Calculated properties

Q: What does RPBE give for Ru-site Ni at the commensurate RuAl(110)/TiN(111) heterointerface, Ti-terminated on the TiN side (interfacial solute density of one atom per 1.64 nm², 13:21 surface cells in coincidence at 11.3°, TiN side strained by 1.7% and -1.2%) (remark: not checked against measurements; an idealized interface, with no sites tried inside the TiN)?
A: The lowest segregation energy, referenced to a substitutional site in bulk RuAl (negative values favour segregation) is -0.02 eV.

Q: What does RPBE give for Cu_Ru at the RuAl(110)/α-quartz SiO2(0001) coincidence interface with O-terminated SiO2 (interfacial solute density of one atom per 1.26 nm², 10:6 surface cells in coincidence at 0°, SiO2 side strained by 1.1% and -1%) (remark: not checked against measurements; an idealized interface, with no sites tried inside the SiO2; the partner has distorted; the host has moments that may be an artifact; the interface was relaxed in a higher electronic state)?
A: The lowest segregation energy, referenced to a substitutional site in bulk RuAl (negative values favour segregation) is -1.11 eV.

Task: estimate the DFT-PBEsol result for the Al_Ru substitution at the CSL Σ7 (321)[-111] symmetric tilt boundary in RuAl (CsCl structure) (1.00 nm² per antisite atom) (remark: not checked against measurements).
Answer: lowest segregation energy, referenced to a substitutional site in bulk RuAl (negative values favour segregation) -0.52 eV